Computed values

## GeSi3 [P2/m], biaxial ε∥ = +2.4%, (001) plane
GFN1-xTB (tight binding) results
elastic strain energy: 12.46 meV atom⁻¹
mean in-plane stress (negative in compression): 3.538 GPa

## cubic barium titanium oxide, biaxial ε∥ = +0.8%, (001) plane
PBEsol results
elastic strain energy: 1.532 meV atom⁻¹
mean in-plane stress (negative in compression): 2.707 GPa

## D019 Fe3Sn, biaxial ε∥ = +0.5%, (0001) plane
PET-OMat-S (machine-learned potential) results
elastic strain energy: 0.560 meV atom⁻¹
mean in-plane stress (negative in compression): 1.262 GPa

## InAl2GaPAs3 [Pm], +0.5% biaxial strain in the (001) plane
PET-OMAD-S+D3(BJ) (machine-learned potential) results
elastic strain energy: 0.491 meV atom⁻¹
mean in-plane stress (negative in compression): 0.686 GPa

## CaSn2ZnO4 [I4mm], biaxial ε∥ = +2%, (001) plane
PET-OMAD-S+D3(BJ) (machine-learned potential) results
elastic strain energy: 5.383 meV atom⁻¹
mean in-plane stress (negative in compression): 2.581 GPa

## Al3P2As [P3m1], -0.5% uniaxial strain along [0001]
GFN1-xTB (tight binding) results
elastic strain energy: 0.192 meV atom⁻¹
stress along the uniaxial loading direction (positive for tension): -0.575 GPa

## Sc2PBr2Cl [Pmmm], biaxial ε∥ = +1%, (010) plane
PET-OMat-S (machine-learned potential) results
elastic strain energy: 2.246 meV atom⁻¹
mean in-plane stress (negative in compression): 1.467 GPa

## SnPt4Se10, sheet, +2% biaxial strain in its plane
PBEsol results
elastic strain energy: 8.726 meV atom⁻¹
mean normal membrane stress (tension positive): 1.724 N/m

## TlIn3SbBi3 [Amm2], (001) in-plane biaxial strain of +3%, no out-of-plane cell relaxation
MACE-MPA-0 (machine-learned potential) results
elastic strain energy: 10.50 meV atom⁻¹
mean in-plane stress (negative in compression): 1.721 GPa

## cadmium telluride, biaxial ε∥ = +0.75%, (001) plane
Stillinger-Weber (force field) results
elastic strain energy: 0.557 meV atom⁻¹
mean in-plane stress (negative in compression): 0.343 GPa

## Bi5SbSe6 [P3m1], +4.5% shear strain between [1-100] and [0001]
GFN1-xTB (tight binding) results
elastic strain energy: 4.279 meV atom⁻¹
shearing stress (τ): 1.325 GPa

## MAX-phase Mo2GaC, biaxial ε∥ = -3.6%, (11-20) plane
PET-OMat-S (machine-learned potential) results
elastic strain energy: 35.67 meV atom⁻¹
mean in-plane stress (negative in compression): -11.75 GPa

## TaMoIn6 [P4/mmm], biaxial ε∥ = +0.5%, (100) plane
SevenNet-l3i5 (machine-learned potential) results
elastic strain energy: 0.120 meV atom⁻¹
mean in-plane stress (negative in compression): 0.178 GPa

## WVS2Te2 [P3m1], biaxial ε∥ = +4.5%, (0001) plane
PBE results
remark: doubtful: it includes the strain energy of another functional's geometry
elastic strain energy: 2.960 meV atom⁻¹

## GeSi5N8 [Pm], -2.25% axial strain along [001] at fixed cross-section
GFN1-xTB (tight binding) results
elastic strain energy: 5.623 meV atom⁻¹
stress along the uniaxial loading direction (positive for tension): -6.967 GPa

## HfZr2TiO8 [Pm], +1.2% axial strain in the [100] direction
PET-MAD-S 1.6 (machine-learned potential) results
elastic strain energy: 0.319 meV atom⁻¹
stress along the uniaxial loading direction (positive for tension): 0.458 GPa

## Ag5CuSn2 [Pmm2], biaxial ε∥ = -3%, (100) plane
PET-OMAD-S (machine-learned potential) results
elastic strain energy: 12.71 meV atom⁻¹
mean in-plane stress (negative in compression): -4.218 GPa

## In4Te2SeS [P3m1], biaxial ε∥ = +1.5%, (0001) plane
PBE+D3(BJ) results
elastic strain energy: 2.270 meV atom⁻¹
mean in-plane stress (negative in compression): 0.903 GPa

## Hf2TiVN4 [Cmmm], biaxial ε∥ = -1%, (001) plane
MACE-MPA-0 (machine-learned potential) results
elastic strain energy: 3.116 meV atom⁻¹
mean in-plane stress (negative in compression): -4.773 GPa

## spinel MnIn2O4, biaxial ε∥ = -0.75%, (001) plane
PET-OMat-S (machine-learned potential) results
elastic strain energy: 0.652 meV atom⁻¹
mean in-plane stress (negative in compression): -1.038 GPa

## TaW4 [C2/m], (001) in-plane biaxial strain of +2.4%, no out-of-plane cell relaxation
EAM (force field) results
elastic strain energy: 35.83 meV atom⁻¹
mean in-plane stress (negative in compression): 13.93 GPa

## TaSi5C6 [P3m1], biaxial ε∥ = -2.4%, (11-20) plane
r2SCAN results
remark: doubtful
elastic strain energy: 21.92 meV atom⁻¹

## WMoS4, freestanding sheet, in-plane uniaxial ε = -0.75%, ⊥ shortest lattice translation
r2SCAN results
elastic strain energy: 0.729 meV atom⁻¹
in-plane uniaxial stress (+ tensile, − compressive): -1.071 N/m

## Al2PAs [R3m], (0001) in-plane biaxial strain of +2.4%, no out-of-plane cell relaxation
WC results
elastic strain energy: 14.33 meV atom⁻¹
mean in-plane stress (negative in compression): 4.238 GPa

## InGa3P4 [Cm], biaxial ε∥ = +1.2%, (100) plane
GFN1-xTB (tight binding) results
elastic strain energy: 2.975 meV atom⁻¹
mean in-plane stress (negative in compression): 1.685 GPa

## paraelectric lithium tantalate, -2.25% axial strain in the [1-100] direction
PBEsol results
elastic strain energy: 4.134 meV atom⁻¹
stress along the uniaxial loading direction (positive for tension): -5.576 GPa

## Sr3MgPtO6 [R-3c], +0.8% axial strain in the [1-100] direction
LDA results
elastic strain energy: 0.384 meV atom⁻¹
stress along the uniaxial loading direction (positive for tension): 1.406 GPa

## NaMg14Nb [P-6m2], biaxial ε∥ = +1.5%, (11-20) plane
PET-OMAD-S (machine-learned potential) results
elastic strain energy: 2.285 meV atom⁻¹
mean in-plane stress (negative in compression): 1.097 GPa

## Sc2InAlGaN5 [Cm], biaxial ε∥ = +3%, (001) plane
SevenNet-0 (machine-learned potential) results
elastic strain energy: 19.32 meV atom⁻¹
mean in-plane stress (negative in compression): 8.818 GPa

## Pd2GeSi [P21/m], +2.4% biaxial strain in the (001) plane
PET-OMat-S (machine-learned potential) results
elastic strain energy: 9.312 meV atom⁻¹
mean in-plane stress (negative in compression): 3.770 GPa

## ScIn4GaN6 [C2/m], biaxial ε∥ = -2.4%, (001) plane
PBEsol results
elastic strain energy: 15.30 meV atom⁻¹
mean in-plane stress (negative in compression): -8.939 GPa

## Hf2Ti3C5 [R-3m], +1% biaxial strain in the (0001) plane
PET-MAD-S 1.6 (machine-learned potential) results
elastic strain energy: 3.621 meV atom⁻¹
mean in-plane stress (negative in compression): 5.155 GPa